First-principles data

According to rVV10, a sheet of SnHgSe2 (space group R3m) (2 layers) has a cleavage energy of 0.41 J/m^2. At the r²SCAN level, a neutral missing Te atom (VTe) in HfZrCTe (space group P63mc) (32-site supercell, all Δμ = 0 relative to the elemental phases) shows a defect formation energy of 2.86 eV. According to GGA-PBEsol, ScHf2NiCu2Al3 (space group Amm2) has a mean atomic volume of 15.7 Å^3/atom. According to WC, a substitutional La impurity at the Sc site (LaSc) in ScNiZn4 (space group Pmma) (1/4 substitution) (remark: doubtful: it includes the strain energy of another functional's geometry) has a ΔE_sub of 0.59 eV. According to GGA-PBEsol, the LaCo2Zn5(010) surface (space group Immm) (10.8 Å slab) has an electronic density of states near the Fermi level (within about 0.2 eV) of 0.543 states/eV per atom. According to r2SCAN+SOC, the Cu2SnTe3(010) surface (space group Imm2) (12.9 Å slab) has a calculated band gap Eg of 0.00 eV. According to HSE06+D3(BJ), a two-dimensional crystal of NbSn2S6 (space group P-31m) (2 ML) has a calculated band gap Eg of 0.00 eV. According to DFT-LDA, SbAsN2O2 (space group P1) (remark: doubtful: it relaxed to a cell whose proportions differ from the given one's by over 8%) has a CBM effective mass of 0.46 m_e. At the HSE level, the (110) surface of Co4Ga3Al (space group P4/mmm) (6.0 Å film) shows a calculated band gap Eg of 0.00 eV. At the HSE level, a neutral Na-on-Li antisite in Na3LiWO5 (space group P-1) (40-atom cell, from the pure elements) shows a defect formation energy of 0.91 eV. According to HSE, the Sc6O5(010) surface (space group C2/m) (4.7 Å slab) has a calculated band gap Eg of 0.00 eV. At the GGA-PBEsol level, ZrTaSi (space group I4/mmm) shows a C33 of 345.1 GPa, a C44 of 86.52 GPa and a polycrystalline Poisson's ratio ν (Hill average) of 0.324. According to HSE, Ba2SiSe2S3 (space group Cm) (remark: doubtful: it includes the strain energy of another functional's geometry) has an energy of mixing ΔE_mix (reference states: Ba2SiSe5 and Ba2SiS5, both in space group Cm) of -20.05 meV atom⁻¹. According to LAK, Ag4Ga4Se7S (space group P1) (remark: doubtful: it includes the strain energy of another functional's geometry) has an energy of mixing ΔE_mix (reference states: AgGaS2 and AgGaSe2, both in space group Pna21) of 1.620 meV atom⁻¹. According to GGA-PBEsol, the (10-10) surface of Ti3Cu4Ge2 (space group P-62m) (10.6 Å film) has a surface energy of 2.16 J/m^2. At the r²SCAN level, the Ti2Ni2GeSi(110) surface (space group Pmc21) (9.7 Å slab) shows a work function φ of 5.09 eV.